DFT results

[harmonic transition-state theory on r²SCAN+rVV10//rev-vdW-DF2] the reaction MoH(Cp)* → Mo(Cp)* + H* on Mo(111) (remark: the same calculation in rev-vdW-DF2 missed its lab check on barriers): 200 °C forward rate constant, log10(k/s⁻¹) = 11.7, 300 °C forward rate constant, log10(k/s⁻¹) = 12.0, 400 °C forward rate constant, log10(k/s⁻¹) = 12.1, log10 of the reverse reaction rate per site in s⁻¹ at unit coverages and 300 °C = 10.1
[harmonic transition-state theory on RPBE//rev-vdW-DF2] reaction AlH2(Me-amd)* → AlH(Me-amd)* + H* on Rh(111), Me-amd: N,N'-dimethylacetamidinate (remark: a bond is so stretched that an adsorbate may be little more than its pieces; the path may not begin at the reactant's pose; no saddle was found on the path): 200 °C forward rate constant, log10(k/s⁻¹) = 12.9, 300 °C forward rate constant, log10(k/s⁻¹) = 12.9, 400 °C forward rate constant, log10(k/s⁻¹) = 12.8
[harmonic transition-state theory on RPBE//rev-vdW-DF2] reaction NH3* → NH2* + H* on Ru(0001) precovered with 2.9 tmm per nm², 1.02 nm² cell, tmm: trimethylenemethane (remark: the reactant is unbound in this method, so this means little): 200 °C forward rate constant, log10(k/s⁻¹) = 3.7, 300 °C forward rate constant, log10(k/s⁻¹) = 5.4, 400 °C forward rate constant, log10(k/s⁻¹) = 6.6
[harmonic transition-state theory on optB88-vdW//rev-vdW-DF2] the reaction Ir(acac)3* → Ir(CH3C(O)CC(CH3)O)(acac)2* + H* on Ir(111) precovered with 3.7 NH per nm², 1.61 nm² cell, acac: acetylacetonate (remark: the same calculation in rev-vdW-DF2 missed its lab check on clean surfaces' barriers; the layer rearranges into a higher form than its reference, and a lower one may exist; the search may have missed a lower arrangement of the layer; may be too fast, as any rise to the separated fragments isn't counted): 200 °C forward rate constant, log10(k/s⁻¹) = 1.9, 300 °C forward rate constant, log10(k/s⁻¹) = 3.2, 400 °C forward rate constant, log10(k/s⁻¹) = 4.2